Calculated properties

According to EAM (force field), D022 TaPd3 (I4/mmm) (+2.4% uniaxial strain along [100], other dimensions held) has an E_strain of 4.910 meV/atom and a stress along the uniaxial loading direction (positive for tension) of 3.858 GPa.